Sr4PbO5 (space group I4), neutral O vacancy (5-fold site), 40-atom cell, from the pure elements / r²SCAN / E_f: 4.57 eV